{"compound": "copper(I) orthovanadate (Cu₃VO₄)", "space_group": "I-42m, No. 121", "method": "r2SCAN+U", "volume [Å³ per atom]": 11.5}
{"compound": "Sn₃LaTlSe₅", "space_group": "R3m, No. 160", "method": "DFT-r2SCAN", "magnetic moment [μB per atom]": 0.00}
{"compound": "gallium orthovanadate (GaVO₄)", "space_group": "P-1, No. 2", "method": "r2SCAN+U", "volume [Å³ per atom]": 12.5}
{"compound": "In4Sn3", "space_group": "R-3m", "system": "start: r²SCAN", "method": "G₀W₀@r2SCAN", "lifetime of electrons at 2 eV by G0W0 [fs]": 10.0, "inelastic mean free path of electrons at 2 eV by G0W0 [nm]": 12.2, "lifetime of holes at 2 eV by G0W0 [fs]": 7.2, "inelastic mean free path of holes at 2 eV by G0W0 [nm]": 8.3, "inelastic mean free path of electrons at 5 eV by G0W0 [nm]": 3.1}
{"compound": "TaHfSi", "space_group": "Fmmm, No. 69", "method": "DFT-r2SCAN", "formation energy [eV per atom]": -0.70}
{"compound": "VMg₃O₄", "space_group": "P2/c, No. 13", "method": "r2SCAN+U", "free path beyond which half of the heat is carried at 300 K by the Boltzmann equation in r2SCAN+U [nm]": 43.8, "share of the heat-carrying phonons' scattering that is by four-phonon collisions at 300 K by the Boltzmann equation in r2SCAN+U [%]": 5.6, "rise in the lattice thermal conductivity in r2SCAN+U at 300 K with one isotope of each element [%]": 4.4}
{"compound": "ordered Zr₀.₅Ti₀.₅Te₂", "space_group": "P-3m1, No. 164", "method": "r2SCAN+D4", "volume [Å³ per atom]": 29.4}
{"compound": "InWTi₂Sc₂", "space_group": "P4/mmm, No. 123", "method": "DFT-PBEsol", "density [g/cm³]": 7.05, "energy above competing phases [meV/atom]": 98, "states at Fermi level [per eV per atom]": 1.13}
{"compound": "SrTa2Si4O14", "space_group": "Cm", "system": "gap: HSE06, wavelength: 589, thickness: 500", "method": "r2SCAN with independent particles and HSE06's gap", "spread of the onset of absorption between polarisations [eV]": 0.40, "absorption coefficient at 589 nm [per μm]": 0.00, "limiting solar efficiency of a film 500 nm thick [%]": 0.0, "electronic permittivity by independent particles": 2.93, "Abbe number": 40.0}
{"compound": "Ga2Al3O8", "space_group": "C2/m", "system": "(111) surface", "method": "DFT-r2SCAN", "ionization energy [eV]": 7.13}
{"compound": "SnP2Se3S3", "space_group": "R3", "system": "wavelength: 2090", "method": "crystal optics for second-harmonic generation (r2SCAN+rVV10's bands, shifted to HSE06's gap)", "walk-off of the best phase-matched direction at 2090 nm [degrees]": 10.9, "birefringence at 2090 nm": 0.581, "shortest phase-matched harmonic [nm]": 874}
{"compound": "orthorhombic perovskite sodium magnesium hydride", "method": "DFT-r2SCAN", "calculated band gap [eV]": 4.14}
{"compound": "GaZn₂CuS₄", "space_group": "I-4, No. 82", "method": "DFT-HSE06", "calculated band gap [eV]": 2.57}
{"compound": "K₄CaC₃N₆", "space_group": "R-3m, No. 166", "system": "temperature: 300", "method": "DFT-HSE06", "lattice thermal conductivity in its best direction at 300 K by the Boltzmann equation in HSE06 [W/(m K)]": 1.17, "mean lattice thermal conductivity with one isotope of each element at 300 K by the Boltzmann equation in HSE06 [W/(m K)]": 1.17, "share of the heat-carrying phonons' scattering that is by four-phonon collisions at 300 K by the Boltzmann equation in HSE06 [%]": 34.0, "free path beyond which half of the heat is carried at 300 K by the Boltzmann equation in HSE06 [nm]": 3.1, "lattice thermal conductivity along a at 300 K by the Boltzmann equation in HSE06 [W/(m K)]": 1.16, "lattice thermal conductivity along b at 300 K by the Boltzmann equation in HSE06 [W/(m K)]": 1.16}
{"compound": "Zn2InPS2", "space_group": "Cmc21", "method": "DFT-HSE06", "calculated least direct gap [eV]": 2.54, "calculated band gap with spin-orbit coupling [eV]": 2.53}
{"compound": "Sc₄Ca₅Li₂O₁₀", "space_group": "R-3m, No. 166", "method": "r2SCAN, from the optical spectrum", "plasma energy of the free electrons [eV]": 2.40}
{"compound": "W₂₄HfO₅₀", "space_group": "P1, No. 1", "method": "r2SCAN+U", "remark": "the magnetic order is undecided", "largest atomic moment [μB]": 0.90, "magnetisation [T]": 0.00, "lead of parallel spins over the best other order [meV per magnetic atom]": -97}
{"compound": "Sr2CaWO6", "space_group": "P21/c", "method": "DFT-HSE06", "lattice thermal conductivity along a at 300 K by the Boltzmann equation in HSE06 [W/(m K)]": 2.59, "lattice thermal conductivity along b at 300 K by the Boltzmann equation in HSE06 [W/(m K)]": 2.41, "lattice thermal conductivity along c at 300 K by the Boltzmann equation in HSE06 [W/(m K)]": 2.66, "free path beyond which half of the heat is carried at 300 K by the Boltzmann equation in HSE06 [nm]": 26.2, "mean lattice thermal conductivity with one isotope of each element at 300 K by the Boltzmann equation in HSE06 [W/(m K)]": 2.60, "share of the heat-carrying phonons' scattering that is by four-phonon collisions at 300 K by the Boltzmann equation in HSE06 [%]": 11.0}
{"compound": "(001) La₂Si₂N₄S surface", "space_group": "P2₁, No. 4", "method": "DFT-PBEsol", "remark": "may be polar", "surface energy [J/m²]": 1.74}
{"compound": "V₅Ti₂C₄N₃", "space_group": "R-3m, No. 166", "method": "DFT-r2SCAN", "bulk modulus [GPa]": 312}
{"compound": "ordered Cd₀.₅Zn₀.₅O", "space_group": "Pmc2₁, No. 26", "method": "DFT-r2SCAN", "density [g/cm³]": 6.40, "energy above competing phases [meV/atom]": 58, "cohesive energy [eV/atom]": 3.44}
{"compound": "Nb₃TeIBr₃Cl₃", "space_group": "P-3m1, No. 164", "method": "r2SCAN+rVV10", "magnetic moment [μB per atom]": 0.00}
{"compound": "GaNi₈Co₇", "space_group": "I4/mmm, No. 139", "method": "DFT-PBEsol", "phonon-limited resistivity at 300 K along the best direction [μΩ cm]": 3.51, "mean spin polarisation of a current that phonons alone scatter [%]": 92, "size of the mean spin polarisation of a current that phonons alone scatter [%]": 92, "largest spin polarisation along any direction of a current that phonons alone scatter [%]": 92}
{"compound": "Ge₃P₇Se₃", "space_group": "P2₁, No. 4", "method": "r2SCAN+rVV10", "bulk modulus [GPa]": 30}
{"compound": "LaCaC₄", "space_group": "I4₁/amd, No. 141", "method": "DFT-r2SCAN", "volume [Å³ per atom]": 16.5}
{"compound": "Be₄CuO₅", "space_group": "C2, No. 5", "method": "r2SCAN+U", "remark": "the magnetic order is undecided", "magnetic moment [μB per atom]": 0.10}
{"compound": "(010) SnPtSe surface", "space_group": "Pca2₁, No. 29", "method": "DFT-r2SCAN", "surface energy [J/m²]": 0.57}
{"compound": "MnIr2Se4", "space_group": "P2/m", "method": "DFT-r2SCAN", "shear modulus [GPa]": 45, "Young's modulus [GPa]": 119}
{"compound": "Cs2NpO4", "space_group": "I4/mmm", "method": "r2SCAN+U", "largest atomic moment [μB]": 0.95, "magnetisation [T]": 0.00, "lead of parallel spins over the best other order [meV per magnetic atom]": -13}
{"compound": "(001) Ni₂₈Nb₄Ta₅ surface", "space_group": "C2/m, No. 12", "system": "no spin", "method": "DFT-r2SCAN", "work function [eV]": 4.55}
{"compound": "(100) OsTe₃ surface", "space_group": "Pnnm, No. 58", "method": "r2SCAN+rVV10", "surface energy [J/m²]": 0.70}
{"compound": "Mg2Fe3Si3N8", "space_group": "P1", "system": "double counting: fixed, bands: r2scan, kelvin: 600", "method": "r2SCAN+DMFT at 600 K with a fixed double counting", "resistivity's change with a tenth of the assumed scattering rate [%]": 17, "paramagnet's power factor at 600 K by DMFT [μW/(cm K²)]": 0.2, "paramagnet's electronic thermal conductivity at 600 K by DMFT [W/(m K)]": 0.9}